DFT results

We ran r2SCAN+SOC on the (100) surface of HfNb2Ga2 in P4/mbm (17.5 Å film) and found that its work function φ is 3.95 eV.